Simulation summary

At the DFT-r2SCAN level, a neutral sulfur vacancy defect (site 1 of 3) in a sheet of RhNb2S6 (45 atoms per supercell) shows a height between the outermost atoms of 3.776 Å, a mean outward shift of the defect site's first shell of neighbours of 0.140 Å and a largest shift of a host atom of 0.304 Å.